PBEsol, for the best-conducting or the mean polarisation run on KTa3S6 (space group P-62m), wavelength: 555, thickness: 200 finished: E_pl of the lowest plasmon mode (best-conducting or average polarization) = 1.05 eV, threshold energy for interband transitions to give ε″ = 1 (most conductive or averaged polarisation) = 2.21 eV
r2SCAN, for the best-conducting or the mean polarisation run on orthorhombic Li8Pr7Ge10 (space group Cmmm) (remark: above a zero of ε1 at 1.00 eV that is too damped to count) finished: E_pl of the lowest plasmon mode (best-conducting or average polarization) = 14.24 eV
r2SCAN, for the best-conducting or the mean polarisation run on orthorhombic V4BeC2 (space group Cmcm) (remark: above a zero of ε1 at 0.92 eV that is too damped to count) finished: E_pl of the lowest plasmon mode (best-conducting or average polarization) = 23.46 eV
r2SCAN+rVV10, for the best-conducting or the mean polarisation run on tetragonal Fe3Ni2 (space group P4/mmm) (remark: above a zero of ε1 at 1.28 eV that is too damped to count) finished: E_pl of the lowest plasmon mode (best-conducting or average polarization) = 12.13 eV
r2SCAN+rVV10, for the best-conducting or the mean polarisation run on tetragonal ordered FeGe0.5Si0.5 (space group P4/mmm) (remark: above a zero of ε1 at 0.90 eV that is too damped to count) finished: E_pl of the lowest plasmon mode (best-conducting or average polarization) = 23.24 eV
r2SCAN, for the best-conducting or the mean polarisation run on CsCl-type LaIn (space group Pm-3m) (remark: above a zero of ε1 at 0.43 eV that is too damped to count) finished: E_pl of the lowest plasmon mode (best-conducting or average polarization) = 10.16 eV
r2SCAN, for the best-conducting or the mean polarisation run on monoclinic LaMg3Ir (space group P2_1/m) finished: E_pl of the lowest plasmon mode (best-conducting or average polarization) = 10.58 eV
r2SCAN+rVV10, for the best-conducting or the mean polarisation run on orthorhombic Ba2Sn2Bi (space group Cmmm) (remark: above a zero of ε1 at 0.74 eV that is too damped to count) finished: E_pl of the lowest plasmon mode (best-conducting or average polarization) = 10.31 eV
r2SCAN, for the best-conducting or the mean polarisation run on hexagonal Y5Co19P12 (space group P-62m) (remark: above a zero of ε1 at 0.42 eV that is too damped to count) finished: E_pl of the lowest plasmon mode (best-conducting or average polarization) = 20.15 eV
r2SCAN, for the best-conducting or the mean polarisation run on orthorhombic Sr2Cu3Ga5 (space group Ibam) finished: E_pl of the lowest plasmon mode (best-conducting or average polarization) = 12.77 eV
r2SCAN, for the best-conducting or the mean polarisation run on monoclinic Dy3Rh7Si4 (space group C2/m) (remark: above a zero of ε1 at 0.60 eV that is too damped to count) finished: E_pl of the lowest plasmon mode (best-conducting or average polarization) = 18.14 eV
r2SCAN, for the best-conducting or the mean polarisation run on Mn2Pd4AlSn (space group R-3m) (remark: above a zero of ε1 at 2.46 eV that is too damped to count) finished: E_pl of the lowest plasmon mode (best-conducting or average polarization) = 13.43 eV